| formula | space group | system | functional | remark | result |
|---|---|---|---|---|---|
| FeCoSi4 | R-3m | - | r²SCAN | - | bulk modulus B_0 176 GPa |
| PdSi64 | P-43m | - | HSE06 | - | hole Fermi surface complexity factor (HSE06) 6.3; minimum effective mass of holes over all directions at the HSE06 level 0.39 m_e; maximum effective mass of holes over all directions with the HSE06 hybrid functional 0.39 m_e; HSE06 minimum direct VB1–VB2 splitting near the VBM 0.00 eV; assured hole Fermi surface complexity factor (HSE06) 3.9; assured HSE06 hole DOS effective mass 1.11 m_e |
| NiB4O7 | F-43m | (311) surface | r2SCAN+U | may be polar | surface energy per unit area 1.2 J/m^2 |
| CaCu2 | P63/mmc | - | r²SCAN | - | ω_p,mid/ω_p,max (principal values) 0.92; total solar absorptance of a smooth, flat surface 29 %; T_vis (daylight, 10 nm thick film) 42 %; plasmonic figure of merit −ε′/ε″ at 800 nm 1.20; 800 nm reflectivity 76 %; polarization-dependent reflectance difference (800 nm) 1 points |
| Cd8Te7Se | F-43m | - | r²SCAN | - | r2SCAN λ_ep at a hole doping of 0.05 h⁺/atom 0.17; r2SCAN ω_ln for hole doping of 0.05 per atom 6.3 meV; superconducting critical temperature T_c at a hole doping of 0.05 per atom (anisotropic theory, r2SCAN) 0.0 K; r2SCAN superconducting transition temperature at a doping of 0.05 holes per atom 0.0 K |
| NaSrI2Br | Pnma | - | r²SCAN | - | bulk modulus B_0 21 GPa |
| PdBr2 | Pnnm | temperature: 600, bands: hse06, doping: 19 | r2SCAN's bands fitted to HSE06's (with spin-orbit coupling) | - | band gap (+) or band overlap (−) of the band structure used, in HSE06 with SOC 2.00 eV |
| Sn3SeS2 | Pnma | - | r2SCAN+rVV10 | - | average volume per atom 25 Å³ per atom |
| ScTe3 | Cmcm | - | r2SCAN+rVV10 | - | ħω_p,b 0.58 eV; c-axis plasma energy ħω_p 7.69 eV; highest Drude plasma frequency along any direction 7.69 eV |
| Mg13Cr3S16 | Im-3 | - | r²SCAN | - | average volume per atom 17 Å³ per atom |
| InS | Pnnm | - | r²SCAN | - | lattice contribution to the thermal conductivity along a at 300 K (Boltzmann transport, r2SCAN functional) 3.08 W/(m K); κ_lat,b (300 K, BTE, r2SCAN) 6.49 W/(m K); κ_ph ∥ c (300 K, BTE, r2SCAN) 8.80 W/(m K); mean free path above which phonons carry half of the heat at 300 K (Boltzmann transport, r²SCAN) 91.8 nm; isotropic average of the lattice thermal conductivity tensor at 300 K without isotopic disorder (phonon Boltzmann equation, r2SCAN meta-GGA) 6.14 W/(m K); τ_4ph⁻¹/τ_tot⁻¹ for heat-carrying modes (r2SCAN-BTE, T = 300 K) 6.3 % |
| KTlIn2Se4 | I422 | - | r2SCAN+rVV10 | - | average volume per atom 28 Å³ per atom |